First-principles data

Task: estimate the r2SCAN on HSE06 geometries result for the C(O)-Ga(Zr) associate in m-zirconia (charge 0, spin 1/2, on the O site with 3 Zr at a mean 2.09 Å, about C1 symmetry, nucleus: Zr with 7 O at 2.05 to 2.30 Å and 1 C at 2.76 Å, 2.76 Å from the atom with the most spin) (remark: this charge is never the stable one).
Answer: quadrupole interaction constant eQV_zz/h for zirconium-91 -27.2 MHz and spin-up minus spin-down electron count in the atom's Voronoi cell 0.043 electrons